Crystal; System; Functional; Remark; ⁶⁷Zn NMR quadrupolar coupling parameter C_Q [MHz]; Electric field gradient asymmetry parameter
non-crystalline InGaZnO4 formed by cooling at 3 kelvin per picosecond; "Zn atom (neighbours O at 1.93, 1.97, 2.09 and 2.19 Å; H at 1.82 Å; nearest metal In at 2.95 Å; 1.82 Å from the defect) at interstitial H (charge -1; as H on metal; nearest metals Zn at 1.8 Å, In at 2.0 Å, In at 2.4 Å, Ga at 2.7 Å and Ga at 2.7 Å)"; LAK on r2SCAN geometries; "such values missed their lab check; a learned potential made the glass; usually not the lowest form at this charge"; -15.1; 0.78